Simulation summary

chlorine interstitial at the NiSi2(110)/Si(110) interface, 1.59×10¹⁴ cm⁻² by HSE06 (remark: another sort of site lies lower; an idealized interface; the same calculation in r2SCAN failed its lab check) -> energy change on moving from the main interface site to an interstitial site in the bulk of silicon 0.89 eV, energy of the substitutional solute in the first atomic layer on the Si side, relative to the primary interface site -0.97 eV, ΔE (interface interstitial minus main interface site) 0.00 eV, ΔE (interstitial in NiSi2 interior minus main interface site) 3.32 eV